Calculations on an O atom (neighbours Ga at 1.87 Å (which has 4 O), Ga at 1.94 Å (3 O), Zn at 1.94 Å (3 O); 2.87 Å from the defect) at an O vacancy (charge +1; the missing O was bonded to 2 Ga and 1 Zn; nearest metals Ga at 1.9 Å, Zn at 2.5 Å, Zn at 2.9 Å, Ga at 3.2 Å and Ga at 3.5 Å) in a-Ga-Zn-O (cation ratio Ga:Zn = 2:1) with r2SCAN (remark: a learned potential made the glass; this form is never the stable one in HSE06) yield an atomic s spin population ρs in the PAW sphere of 0.017 electrons and a p-projected spin density integrated over the atomic PAW sphere of 0.053 electrons.

Calculations on an H atom (neighbours In at 1.88 Å (which has 5 O), Ga at 2.08 Å (3 O), In at 2.32 Å (3 O); nearest O at 2.72 and 2.74 Å) at an O vacancy holding one H (charge 0; as H on metal; the missing O was bonded to 2 In and 1 Ga; nearest metals In at 2.0 Å, In at 2.1 Å, Ga at 2.2 Å, Ga at 3.4 Å and In at 3.5 Å) in amorphous InGaZnO4 (cooled at 270 K/ps) with LAK on r2SCAN geometries (remark: a learned potential made the glass; the structure isn't a minimum in HSE06; this form is never the stable one in HSE06) yield an atomic s spin population ρs in the PAW sphere of 0.041 electrons.

With LAK on r2SCAN geometries, we obtain for an In atom (neighbours O at 2.13, 2.14, 2.14, 2.15, 2.21 and 2.45 Å; nearest metal Zn at 3.02 Å; 3.59 Å from the defect) at an O vacancy (charge +1; the missing O was bonded to 3 Ga; nearest metals Ga at 1.8 Å, Ga at 1.9 Å, Ga at 2.2 Å, Zn at 2.8 Å and Ga at 3.5 Å) in amorphous In-Ga-Zn oxide (In:Ga:Zn = 1:2:1) (remark: a learned potential made the glass; this form is never the stable one in HSE06) an atomic s spin population ρs in the PAW sphere of 0.002 electrons, a p-projected spin density integrated over the atomic PAW sphere of 0.002 electrons and a d component of the site-projected spin magnetisation (PAW sphere) of 0.001 electrons.